{"formula": "tetragonal PtFe₃", "sg": "P4/mmm", "xc": "MACE-MPA-0 (machine-learned potential)", "remark": "without LO-TO splitting", "highest optical phonon frequency at Γ [cm^-1]": 239}
{"formula": "hexagonal Ti₃SeS₂", "sg": "P-6m2", "xc": "PBE", "remark": "doubtful", "DOS within ~0.2 eV of E_F [states/eV per atom]": 0.225}